α-Al2O3, Mn(Al) defect, charge 0, spin 2, about C1 symmetry, nucleus: O with 3 Al at 1.83 to 1.95 Å and 1 Mn at 1.97 Å, 1.97 Å from the atom with the most spin by r2SCAN on HSE06 geometries (remark: in a test radical the isotropic part was over 25% off the all-electron value) → ¹⁷O hyperfine coupling (A_xx + A_yy + A_zz)/3 -12.5 MHz, uniaxial hyperfine constant b of the oxygen-17 nucleus (A∥ = a + 2b) -1.46 MHz
amorphous 1:4:1 indium-gallium-zinc oxide, Zn atom (bonded to 5 O; to 4 O without the defect; 2.83 Å from the defect) at interstitial H (charge +1; as a hydroxyl; nearest metals Ga at 2.4 Å, Ga at 2.6 Å, In at 2.6 Å, Zn at 2.8 Å and In at 3.3 Å) by HSE06 on r2SCAN geometries (remark: such values missed their lab check; a learned potential made the glass; includes a lasting rearrangement of the glass) → nuclear quadrupole coupling constant C_Q of ⁶⁷Zn -25.7 MHz
(10-10) surface of AlN with one OH group bonded to each outermost aluminum and one hydrogen atom to each outermost nitrogen, band of the antisymmetric C-H stretch of CH3 bonded to N (the higher in wavenumber of 2 such; 5 modes per cell) at the reacting site after the step O-H* + Hf(NMe2)4 → O-Hf(NMe2)3* + HNMe2, 0.9 nm² surface cell by rev-vdW-DF2 (remark: not checked against measurements; the product may have lower forms) → integrated IR absorption intensity per cell, polarised along the surface normal 18 km/mol
Ge(110) surface with each topmost Ge atom bonded to one H atom, etch step (*Ge)(*GeH)Ge(OH)2 + H2O(g) + H2O(g) → (*GeH)Ge(OH)3 + *GeH + H2O(g) (H2O breaking the Ge-Ge back bond, with a second H2O as the proton's relay; once the site has reacted with 1 H2O), cell area 1.36 nm² by RPBE//r2SCAN+rVV10 (remark: r2SCAN+rVV10 missed its lab check on barriers) → activation energy from the adsorbed state 0.82 eV, transition-state energy minus the sum of the isolated reactant energies 0.40 eV, energy barrier for the back reaction from the adsorbed product complex 0.68 eV
luzonite Ga0.75Al0.25As (space group P-43m, No. 215), P(Al) defect, ordered alloy by HSE (remark: a charge may not be stable) → ε(+2/+1) − E_v 0.83 eV, E_c − ε(+2/+1) 0.84 eV, ε(+1/0) − E_v 1.00 eV, E_c − ε(+1/0) 0.67 eV
the first intermediate in the aqueous cleavage of the Ga-P bond of Ga(OH)2(H2O)-PH2 (a cluster model of GaP) by H3PO4, no further explicit waters, etchant at 1 mol/L, a path on which the metal first binds the new group; at this point: with the bond whole and a new group other than water on the metal by ωB97M-V/SMD//B3LYP-D4 → Ga(central)–P(leaving) Wiberg index 1, IAO partial charge of the central Ga 1.12 e, IAO partial charge of the leaving phosphorus atom -0.17 e
GaN in the NaCl (B1) structure containing 16.7% magnesium and 16.7% tin on the metal sites, relaxed lattice parameters and positions (zero stress), one Ga32Mg8Sn8N48 SQS, no configurational averaging by r2SCAN+rVV10 → Bader charge of Ga (average) 1.73 e, Bader charge of Sn (average) 2.22 e, Bader charge of Mg (average) 1.72 e, Bader charge of N (average) -1.81 e
Si3H8(ads) on (Co,Si)-terminated CoSi(100) with Cl preadsorbed at 8.5 nm⁻², supercell area of 1.17 nm² by RPBE//rev-vdW-DF2 (remark: the same calculation in rev-vdW-DF2 missed its lab check on clean surfaces; the surface itself rearranges; it may split as it lands) → adsorption energy (negative values indicate binding) 0.23 eV
SiHCl3 adsorbate on a bare hexagonal La2O3(0001) slab, molecular adsorbate, areal density 0.83 nm⁻² by r2SCAN+rVV10 (remark: at best metastable, as a reacted form is lower in r2SCAN+rVV10) → adsorbate net charge from Bader analysis 0.01 e, vacuum level shift upon adsorption 1.48 eV
decomposition of SiH3Cl* to SiH2Cl* + H* over silicon-terminated tetragonal WSi2(112) with preadsorbed tungsten (18.5 atoms/nm²), supercell area of 1.24 nm² by rev-vdW-DF2 (remark: this method missed its lab check on clean surfaces' barriers; an adsorbed state may be short-lived; the surface itself rearranges; the layer rearranges into a higher form than its reference, and a lower one may exist; the layer is metastable; only an estimate, as no saddle converged; a reactant or product has no intact minimum) → E_TS − E(separately adsorbed products) 1.44 eV
gas-phase ligand-exchange reaction ZrF4 + BCl3 → ZrClF3 + BCl2F by PW6B95-D3(BJ)//ωB97X-D3(BJ) (remark: not checked against measurements) → H(products) − H(reactants) at 298 K -39.6 kJ/mol
monoclinic HfO2 (space group P21/c, No. 14), Zr(Hf)-C(O), charge +1, spin 1/2, on the O site with 3 Hf at a mean 2.08 Å, about C1 symmetry, nucleus: Hf with 7 O at 2.05 to 2.24 Å, 2.99 Å from the atom with the most spin by PBEsol on HSE06 geometries (remark: the isotropic part lacks core polarization) → ¹⁷⁷Hf Fermi contact hyperfine interaction 11.3 MHz, ¹⁷⁷Hf dipolar HFC A_dip (A∥ = A_iso + 2A_dip) 1.09 MHz
surface obtained by adding 13.3 F atoms per nm² to bare Al(110), recoil ejection of AlF from the surface, recoil of 12.36 eV along the outward normal given to the entire AlF group with the ligands it shares with neighbours, 1 Al–Al, 5 Al–F and 1 F–Al surface bonds, Al 2.37 Å beneath the top atom, cell area 0.90 nm², 0 K, one trajectory by r2SCAN molecular dynamics → ΔPE at 7.68 fs 2.10 eV, ΔPE at 16.6 fs 4.81 eV, ΔPE at 27.33 fs 6.06 eV, ΔPE at 39.33 fs 6.32 eV, ΔPE at 55.7 fs 7.03 eV, ΔPE at 76.85 fs 7.79 eV
MeOH adsorbed on hydroxylated tetragonal SrTiO3(001), SrO-ended, with 3.3 OH that bridge two Sr and 3.3 lattice OH per nm², molecular adsorbate, areal density 0.83 nm⁻² by ωB97M-V//r2SCAN+rVV10 (remark: not checked against measurements; the real surface's reconstruction is left out; the surface is metastable, as it has a lower form) → E_ads (negative for stable adsorption) -1.07 eV
amorphous oxide of Ga and Zn in the atomic ratio 2:1, Zn atom (neighbours O at 1.89, 1.96, 1.96 and 1.99 Å; nearest metal Ga at 2.83 Å), defect-free, melt-quenched sample 6 by r2SCAN ΔSCF (remark: not checked against measurements; a learned potential made the glass) → Zn 2p core-level binding energy shift relative to the Zn average in the defect-free film -0.13 eV
Pd2Si (space group P-62m, No. 189), Cr(i) defect by r²SCAN → Bader charge on Cr 0.83 e, Cr site moment, m(Cr) 3.60 μB, relaxation volume 17.8 Å^3, minimum Cr-Pd distance 2.53 angstrom, minimum Cr-Si distance 2.58 angstrom